Calculated properties

hydroxylated wurtzite ZnO(0001), with 5.6 bridging OH per nm², surface Zn atom (bonded to 3 O, and to O of the adsorbate; 1.2 Å below the adsorbate-free surface's top heavy atom) beside the adsorbed product of the step O-H* + AlMe2(OiPr) → O-AlMe(OiPr)* + CH4, coverage 0.92 per nm² / r2SCAN+rVV10 (remark: the slab has an unscreened polarization field; the product may have lower forms) / smallest bonded Zn–O distance 1.94 Å / maximum bond distance r_max(Zn–O) 2.01 Å / d(Zn–O_ads) 2.06 Å